DFT results

- amorphous In-Ga-Zn oxide (In:Ga:Zn = 1:3:2), Zn atom (neighbours O at 1.88, 1.91 and 2.20 Å; nearest metal Ga at 2.74 Å; 4.56 Å from the defect) at an O vacancy holding one H (charge 0; as H on metal; the missing O was bonded to 3 Ga; nearest metals Ga at 1.9 Å, Ga at 1.9 Å, Ga at 2.5 Å, Ga at 3.3 Å and Ga at 3.3 Å): LAK on r2SCAN geometries (remark: not checked against measurements; a learned potential made the glass; the isotropic part lacks core polarization; this form is never the stable one in HSE06) isotropic ⁶⁷Zn hyperfine coupling 162 MHz, principal ⁶⁷Zn hyperfine value (smallest in size) 150 MHz, principal ⁶⁷Zn hyperfine value (middle in size) 156 MHz, principal ⁶⁷Zn hyperfine value (largest in size) 180 MHz
- amorphous In-Zn mixed oxide with a molar In-to-Zn ratio of 1:1, O atom (bonded to 2 In and 2 Zn at 1.90 to 2.21 Å), no defects, quench #1: r2SCAN with semicore states (remark: such values missed their lab check; a learned potential made the glass) quadrupole coupling C_Q of ¹⁷O 2.75 MHz
- atomic Br adsorbed on Si-terminated C49-TiSi2(021) (axes a < c < b): rev-vdW-DF2 shortest bond from adsorbate Br to surface Si 2.34 Å, shortest bond from adsorbate Br to surface Ti 2.73 Å
- gaseous Zr(NHMe)(OMe)3⁻, doublet, anion of: trimethoxo(methylamido)zirconium: ωB97X-D3(BJ) (remark: the ion is at best metastable) Hirshfeld charge on the Zr atom 0.45 e, Hirshfeld charge on the methylamido ligand -0.33 e, least positive Hirshfeld charge on one methoxo ligand -0.38 e, most positive Hirshfeld charge on one methoxo ligand -0.37 e, Hirshfeld spin population on the Zr atom 0.81, Hirshfeld spin population on the methylamido ligand 0.03
- gaseous IrO2I2, name: diiododioxoiridium: binary-encounter-Bethe (BEB) theory on Hartree-Fock orbitals with an ωB97M-V threshold (remark: not checked against measurements; its ionization threshold is unsure; Hartree-Fock's electronic state may differ from DFT's) total electron-impact ionization cross section at 70 eV 15.9 Å², total electron-impact ionization cross section at 100 eV 15.3 Å², total electron-impact ionization cross section at 200 eV 12.1 Å², total electron-impact ionization cross section at 500 eV 7.10 Å², total electron-impact ionization cross section at 1000 eV 4.31 Å²
- Ru(0001)-supported Ni4 cluster, no reaction with the surface: RPBE (remark: the same calculation in r2SCAN+rVV10 missed its lab check) energy of the heaped or upright form less the flat-lying form 1.05 eV
- the reaction RuCl2* → RuCl* + Cl* on Ru/Si-terminated CsCl-type RuSi(110): harmonic transition-state theory on rev-vdW-DF2 (remark: this method missed its lab check on barriers) log10 of the forward rate constant in s⁻¹ (200 °C) 3.4, log10 of the forward rate constant in s⁻¹ (300 °C) 5.1, log10 of the forward rate constant in s⁻¹ (400 °C) 6.3, log10 of the backward rate constant in s⁻¹ (300 °C, per site at unit coverages) 8.9
- ferroelectric LiNbO3, sodium in an interstitial position (Na_i): DD-RSH-CAM (remark: the guest may have taken a host atom's site; this charge state isn't settled) distance from the Na atom to its nearest neighbour, O (charge +1) 2.17 Å, distance from the Na atom to its nearest neighbour, O (charge 0) 2.16 Å
- N2OSi2 [Cmc21], antisite oxygen on the nitrogen sublattice (ON), 0 charge state, S = 1/2, symmetry close to C1: PBEsol on HSE06 geometries (remark: this charge is never the stable one) net spin on all the N atoms 0.22 electrons, net spin on all the O atoms 0.14 electrons, net spin on all the Si atoms 0.63 electrons
- ZnO [P63mc], threading mixed (a+c) dislocation, Burgers vector 1/3⟨11-23⟩, line along [0001], glide plane (1-100), core structure: 5/7 ring, dipole array with cores 18 Å apart: dielectric-dependent r2SCAN hybrid on r2SCAN geometries (remark: not checked against measurements) line energy (core and elastic parts) 1.919 eV/Å
- 3-cation-layer rutile (P42/mnm) SnO2(100) slab in vacuum, without adsorbed species: one-shot HSE06 on r2SCAN+rVV10 orbitals and geometries (remark: this method missed its lab check; the k-mesh can miss a band edge) ionisation energy (from the bulk band edge, mean of both faces) 9.15 eV
- amorphous indium gallium oxide (In:Ga = 1:5 in atomic ratio) with interstitial oxygen, site optimized at q = 0 to a peroxide unit, with Ga neighbors 1.97 and 2.01 Å from one O and 1.92 and 2.02 Å from the other: r²SCAN (remark: a learned potential made the glass; not checked against measurements, and a related check on crystals missed; a single hole may be bound too weakly; one site in one model) effective correlation energy U -0.84 eV
- CHF3 adsorbed on the clean m-HfO2(-111) surface, molecular adsorption, coverage 0.76 nm⁻²: r2SCAN+rVV10 (remark: not checked against measurements) adsorption energy (negative if bound) -0.76 eV
- pristine Mo(110), Cl atom (in Cl3W; bonded to W, and to 2 Mo of the surface; Cl-W 2.68 Å, Cl-surface Mo 2.60 to 2.68 Å) of the adsorbed product of the step WCl4* → WCl3* + Cl* (earlier: WCl5 dissociates at its bond to Cl), coverage = 0.89/nm2: PBEsol ΔSCF on r2SCAN+rVV10 geometries (remark: its lab check passed, but had no case like this; the product may have lower forms) core-level Cl 2p3/2 binding energy (from the Fermi level, calibrated to one measured line) 198.94 eV
- N–Hf pair (neutral atoms, isolated), lowest unrestricted SCF solution located: scalar-relativistic r2SCAN (remark: spin-contaminated, so the true ground state's may differ) net number of unpaired spins (0.9 Å apart) 1
- reaction PbS⁺(g) → Pb⁺(g) + S(g): ωB97M-V//ωB97X-D3(BJ) (remark: not checked against measurements) dissociation energy at 0 K 1.95 eV
- SiH2F2_ads → SiH2F_ads + F_ads on silicon-terminated NiSi2(111): RPBE//rev-vdW-DF2 (remark: not checked against measurements) reaction energy (each species adsorbed separately) -0.45 eV
- amorphous-phase SiO2, reaction Si-O + HF → Si-F + H-O of one molecule with one Si-O bond, one typical bond, r = 1.62 Å, θ(Si–O–Si) = 128°, nearest neighbors of attacked Si: 4 O, of leaving O: 2 Si: r2SCAN on r2SCAN+rVV10 geometries (remark: the same calculation in r2SCAN+rVV10 missed its lab check on reaction energies; a learned potential made the glass) reaction energy (from the free gas and the empty glass, negative if favourable) 0.40 eV
- bixbyite In2O3, copper replacing indium (CuIn), indium site having 6 oxygen neighbours, mean distance 2.18 Å, excess of spin-up over spin-down worth 3 μB at charge +1 and 2 μB at charge 0: HISS (remark: the spin is unsure; the host also self-traps holes; such values missed their lab check) vertical photoionization energy (hole release from charge +1) 2.03 eV
- amorphous Al2O3/amorphous In3GaZn2O8 heterostructure, O atom (bonded to 2 Al at 1.72 to 1.93 Å and 1 In at 2.11 Å; 2.4 Å from the defect's centre; 0.9 Å into the amorphous Al2O3 from the interface) at an O vacancy (charge +2; 0.1 Å into the amorphous In3GaZn2O8 from the interface) in a stack: r2SCAN ΔSCF on HSE06 geometries (remark: atoms' shifts narrowly missed their lab check; one small model of the interface; includes a wider rearrangement of the stack; atoms move off their sites) core-level O 1s binding-energy shift (relative to the same atom without the defect) 0.81 eV
- gaseous NiS, name: nickel monosulfide: ωB97M-V//ωB97X-D3(BJ) ground-state spin multiplicity 3
- Ni2NbAl [Fm-3m], r2SCAN structure: LAK (remark: the lattice has imaginary phonons at 295 K in one or more functionals) product ρλ of resistivity and mean free path (constant mean free path) 12.6 ×10⁻¹⁶ Ω m²
- 4H-CSi, oxygen replacing carbon paired with a carbon vacancy defect (OC–VC), polytype: 4H, defect charge: +1, total spin: 1/2, sites: hexagonal C and quasi-cubic C, approx. defect point group: Cs: DD-PBE0 on HSE06 geometries net spin on all the C atoms 0.35 electrons, net spin on all the O atoms 0.00 electrons, net spin on all the Si atoms 0.65 electrons
- amorphous Al2O3 film surface with an areal OH density of 7.2/nm², Mo(CO)6 adsorbed on a full inhibitor layer of acetylacetone (enol) (bound by Hacac + OH* → C5H7O2* + H2O; 3.6 per nm²), less one molecule per cell,, 10 Pa gas pressure, 1.11 nm² cell: transition-state theory on rev-vdW-DF2//r2SCAN+rVV10 (remark: not checked against measurements; one patch of a glass that a learned potential made; the slab has a lower form; with estimated vibrations) log10 of the equilibrium fractional coverage by the intact molecule, ignoring reactions (250 °C) -9.7